Simulation summary

1. bare Si(100), with buckled dimers (p(2×2)), surface Si atom (bonded to 3 Si, and to In of the adsorbate; 0.3 Å below the adsorbate-free surface's top heavy atom; one of 2 alike) beside reacted InMe3 (split into CH3In (on Si) and 2 × CH3 (on Si)), coverage 0.85 per nm²: HSE06 ΔSCF on r²SCAN+rVV10 geometries (remark: its lab check passed, but had no case like this; other products may be lower) BE(Si 2p3/2) relative to E_vac of the surface prior to adsorption (single-line experimental calibration) 104.15 eV, Si 2p3/2 BE shift from the substrate signal -0.14 eV